[r²SCAN+rVV10] Ibam SiS2(100) on P42/mnm MgF2(101): work per unit area to separate the interface into two free surfaces = 0.173 J m-2, shortest distance across the interface = 2.90 angstrom, interface dipole = -0.464 eV
[r²SCAN+rVV10 with HSE06 band edges] CdBr2/phosphorene van der Waals heterostructure: conduction band discontinuity ΔEc (positive if higher in the top layer) = 0.308 eV
[r²SCAN+rVV10 with HSE06 band edges] F-43m CdTe(110) on Fm-3m Mg2Si(110): valence band discontinuity ΔEv (positive if higher in the film) = -0.860 eV, conduction band discontinuity ΔEc (positive if higher in the film) = -0.107 eV
[r²SCAN+rVV10] Ba2SnO4 (001)/6H SiC (10-10) interface: work per unit area to separate the interface into two free surfaces = 1.10 J m-2, shortest distance across the interface = 1.64 angstrom, interface dipole = -3.45 eV
[r²SCAN+rVV10 with HSE06 band edges] Cu2S (100) with a Pd3B (001) overlayer (remark: this method failed a lab check: a barrier's change between two metals on one substrate): Schottky barrier Φn = 0.478 eV, Schottky barrier Φp = 0.839 eV
[r²SCAN+rVV10] C2/m Nb6C5(110) on Cmcm Y3Ge4(001): work per unit area to separate the interface into two free surfaces = 2.95 J m-2, shortest distance across the interface = 2.10 angstrom, contact potential difference (CPD) = -0.693 eV
[r²SCAN+rVV10 with HSE06 band edges] TiO2 (110) [P42/mnm]/zinc-blende BN (110) junction: valence band discontinuity ΔEv (positive if higher in the film) = -0.958 eV, conduction band discontinuity ΔEc (positive if higher in the film) = -3.38 eV
[r²SCAN+rVV10 with HSE06 band edges] R-3 CaSnF6(01-12) on C2/m As2Te3(100): valence band discontinuity ΔEv (positive if higher in the film) = -6.49 eV, conduction band discontinuity ΔEc (positive if higher in the film) = 0.812 eV